hydroxylated m-HfO2(-111) (2.3 terminal and 2.3 bridging OH nm⁻²) after exchange of 0.8 OH nm⁻² for Cl (1.31 nm² cell) was studied in HSE06//r2SCAN+rVV10, where its highest occupied state of the slab relative to the vacuum level equals -7.35 eV and its LUMO energy of the slab with respect to the vacuum level equals -1.53 eV.
An ordered monolayer of the phosphonic acid C8H19O3P (R-PO(OH)2 → RPO3H* + ½ H2, R = octyl) on pristine (110) facet of Mo was studied in BEEF-vdW on rev-vdW-DF2 geometries (remark: not checked against measurements; a small difference, which magnifies errors), where its incremental reaction energy per added molecule (3.58 → 4.09 nm⁻², negative if exothermic) equals -2.1 eV and its incremental reaction energy per added molecule (4.09 → 4.77 nm⁻², negative if exothermic) equals -3.1 eV.
Within r2SCAN+rVV10, atomic Cl adsorbed on fluorinated hexagonal La2O3(0001), with 15.0 F per nm² (coverage 0.83 per nm²) (remark: one of several forms of this termination; the surface is metastable, as it has a lower form) is found to have a net QTAIM charge of the adsorbate of -0.72 e, a vacuum energy level shift on adsorption of 0.22 eV and a modulus of the adsorbate's Hirshfeld-projected spin magnetic moment of 0.00 μB.
Within PBEsol on r2SCAN geometries, an added Ca atom in a-SiBCN (8% H) (charge 0, mean over cells' lowest sites) (remark: not checked against measurements; the glass is a bond-switching model; the guest binds to a flaw of the glass in some cells; the glass settled further in some cells) is found to have a heat of solution relative to bulk Ca of -3.25 eV and a solution energy with a gas-phase Ca atom as reference of -5.36 eV.
H⁻ formation from gaseous BH2(OH) by electron-induced ion-pair dissociation, leaving BH(OH)⁺ was studied in r2SCAN-D4//ωB97X-D3(BJ) (remark: not checked against measurements), where its thermochemical threshold Eth(0 K) equals 10.68 eV.
Interstitial aluminum in cubic Ru-Al compound RuAl [Pm-3m, cubic] was studied in r2SCAN + transition-state theory with r2SCAN vibrations (remark: this method missed its lab check on diffusion in compounds; its lowest form is Al on Ru's site plus Ru interstitial; a lower path may exist; uses lower magnetic states in which it wasn't relaxed), where its lg D of the migrating defect, D in cm² s⁻¹, 300 °C equals -7.0.
the reaction Ti(N(CH3)2)2(Cp)* → Ti(N(CH3)2)2* + (Cp)* on Al-terminated Al3Ti(110) was studied in rev-vdW-DF2 (remark: the saddle has no imaginary mode on a rigid slab; a much lower path may exist; DFT didn't follow the whole path), where its breaking Ti-C bond distance at the TS equals 3.91 Å, its q_Bader(ads) at the TS equals -1.22 e and its ΔZPE‡ (forward) equals -0.14 eV.
Within HSE, Cu on Al's site in alpha-Al2O3 [R-3c] (charge 0, spin 1, about C3 symmetry, nucleus: O with 3 Al at 1.86 to 1.97 Å and 1 Cu at 2.00 Å, 2.0 Å from the atom with the most spin, mean of 3 alike) is found to have an isotropic part of the ¹⁷O hyperfine tensor of -24.9 MHz, an A_dip(¹⁷O) (A∥ = A_iso + 2A_dip) of -13.5 MHz, a CQ(¹⁷O) of 2.88 MHz, an electric field gradient asymmetry parameter of 0.84, a site spin magnetisation (Voronoi-cell integration) of 0.145 electrons and a PAW-sphere s spin population of the atom of 0.007 electrons.
Within ωB97M-V//ωB97X-D3(BJ), the gas-phase dissociative electron attachment e⁻ + MoMeCl2 → MoMeCl⁻ + Cl (remark: not checked against measurements) is found to have a thermochemical threshold Eth(0 K) of 2.60 eV.
the acid dissociation [Ga(C2H7O7P2)(H2O)4]²⁺ ⇌ [Ga(C2H6O7P2)(H2O)4]⁺ + H⁺ in water (ligand, in any protonation state: 1-hydroxyethane-1,1-diphosphonate) was studied in ωB97M-V/SMD//B3LYP-D4 with no outer waters and a literature proton hydration energy (remark: this method missed its lab check; the method's mean absolute error on like measurements is 4.1 log units), where its dissociation constant (pKa, 25 °C) equals -7.8 and its standard-state reaction Gibbs free energy (25 °C) equals -44.8 kJ mol⁻¹.
wurtzite GaN with 50% Gd on the cation sublattice (stress-free, one quasi-random Ga24Gd24N48 cell) was studied in r2SCAN+rVV10, where its density equals 7.205 g/cm3, its effective polar phonon frequency for E ⊥ c equals 395 cm^-1 and its c-axis effective polar phonon wavenumber equals 355 cm^-1.
gaseous HfS2⁻ (doublet, anion of: hafnium disulfide) was studied in ωB97X-D3(BJ), where its ZPE correction equals 0.065 eV.